Computed values

| formula | symmetry | system | method | remark | result |
|---|---|---|---|---|---|
| Ge2As2Te5 | P-3m1 | V substituting for Ge, 1 in 8 | PBEsol+SOC | - | cell spin magnetic moment 2.953 Bohr magnetons; maximum local spin moment 2.411 Bohr magnetons; maximum absolute local orbital moment 0.032 Bohr magnetons |
| chalcopyrite AgGaS2 | I-42d | V substituting for Ag, 1 in 8 | mBEEF | - | cell spin magnetic moment 3.926 Bohr magnetons; maximum local spin moment 2.922 Bohr magnetons |
| trigonal ZnHg₂Mg₃Te₆ | P3m1 | As_Te defect (next to 4 Hg), substituted fraction x = 1/18 | MGGAC | doubtful: the moment doesn't fit the electron count, so bands are partly filled on this k-mesh | cell spin magnetic moment 0.633 Bohr magnetons; maximum local spin moment 0.080 Bohr magnetons |
| tetragonal SnMgK₂Te₄ | I4̄2m | V_Mg⁰ defect, 32-site supercell | HSEsol | doubtful | cell spin magnetic moment 2 Bohr magnetons |